Compound; Symmetry; Method; Cell volume per atom [Å³/atom]
Ag2TeO6; #12; r²SCAN; 12.1
CoMnO(AsO4); #15; r²SCAN+U; 11.7